Simulation summary

[hybrid DFT (HSE06)] V3W5 in P4/mmm, (110) surface, 4.4 Å film: E_vac − EF = 4.76 eV
[MACE-MPA-0 (machine-learned potential)] CuPd₃ in P6₃/mmc: volume per atom = 14.8 Å³ per atom
[hybrid DFT (HSE06)] Ga₃Zn₄Ba₂Ge in C222, neutral V_{Ga} defect (5-fold site), 30-atom cell, from the pure elements (remark: doubtful: it includes the strain energy of another functional's geometry): E_f = 1.48 eV
[DFT (PBEsol)] Sc₃Sb₂S in P3̄m1, neutral V_{Sb} defect, 24-atom cell, from the pure elements: E_f = 2.73 eV
[DFT (r2SCAN)] AgScRb₂F₆ in Fm3̄m, neutral V_{Rb} defect, 30-atom cell, from the pure elements: E_f = 4.94 eV
[DFT-LDA] B20 CoSi in P213, Fe substituting for Si, 1 in 16 (remark: doubtful: it includes the strain energy of another functional's geometry): substitutional energy = 2.13 eV
[r²SCAN+SOC] NbW4Mo in C2/m, (100) surface, 7.8 Å film: density of states within about 0.2 eV of the Fermi energy = 0.768 states/eV per atom
[DFT (r2SCAN)] CuSbS₂ in P1̄, Ni_{Cu} defect (2-fold site), 1 in 8: total spin moment per cell = 1 Bohr magnetons, maximum spin magnetic moment on a single atom = 0.803 Bohr magnetons